* alpha-tin selenide (Pnma, no. 62): r2SCAN+rVV10 density 6.04 g/cm³, energy above competing phases -91 meV/atom, cohesive energy 3.56 eV/atom; vs lab value: density 6.179 g/cm³, cohesive energy 619 kJ/mol (heats of formation)
* La6FeTl2 (C2/m, no. 12): r2SCAN+rVV10 density 7.77 g/cm³, energy above competing phases 51 meV/atom, cohesive energy 4.13 eV/atom, states at Fermi level 0.72 per eV per atom
* YBiTe (Pnma, no. 62): r2SCAN+rVV10 density 7.95 g/cm³, energy above competing phases 30 meV/atom, cohesive energy 4.29 eV/atom
* CuMg2AlTe4 (I-42m, no. 121): r2SCAN meta-GGA density 4.42 g/cm³, energy above competing phases 25 meV/atom, cohesive energy 3.22 eV/atom
* Ni3RhGa4 (P4/mmm): DFT (PBEsol) density 9.44 g/cm³, energy above competing phases 39 meV/atom, states at Fermi level 0.38 per eV per atom
* Ti6AlSi (P-6m2, no. 187): r2SCAN meta-GGA density 4.44 g/cm³, energy above competing phases 34 meV/atom, cohesive energy 4.93 eV/atom, states at Fermi level 0.61 per eV per atom
* ZnFe2(AsO4)2(OH)2 (P21/c): r2SCAN+U density 4.32 g/cm³, energy above competing phases -14 meV/atom
* Ni3RuSi2 (P2_1/m, no. 11): r2SCAN meta-GGA density 8.11 g/cm³, energy above competing phases 13 meV/atom, cohesive energy 5.44 eV/atom, states at Fermi level 0.65 per eV per atom
* Ag2HgSnSe2S2 (C2, no. 5): r2SCAN+rVV10 density 6.11 g/cm³, energy above competing phases 29 meV/atom, cohesive energy 3.04 eV/atom
* ZrTa3C4 (Cmmm, no. 65): r2SCAN meta-GGA density 12.29 g/cm³, energy above competing phases -1 meV/atom, cohesive energy 8.26 eV/atom, states at Fermi level 0.29 per eV per atom
* AcVO4 (I41/amd): r2SCAN+rVV10 density 5.85 g/cm³, energy above competing phases -245 meV/atom, cohesive energy 6.68 eV/atom
* Mn3Cu13 (Im-3m, no. 229): r2SCAN meta-GGA density 8.47 g/cm³, energy above competing phases 40 meV/atom, cohesive energy 3.76 eV/atom, states at Fermi level 0.40 per eV per atom
* Sc2SiSe (Cmcm, no. 63): r2SCAN+rVV10 density 4.30 g/cm³, energy above competing phases 0 meV/atom, cohesive energy 5.39 eV/atom, states at Fermi level 0.44 per eV per atom
* Al2Si (Fm-3m): r2SCAN meta-GGA density 2.49 g/cm³, cohesive energy 3.70 eV/atom, states at Fermi level 0.394 per eV per atom
* Co5Os3 (Cmmm, no. 65): r2SCAN meta-GGA density 15.01 g/cm³, energy above competing phases 258 meV/atom, cohesive energy 5.74 eV/atom, states at Fermi level 0.90 per eV per atom
* GeSi7 (R-3m): r2SCAN meta-GGA density 2.73 g/cm³, energy above competing phases 4 meV/atom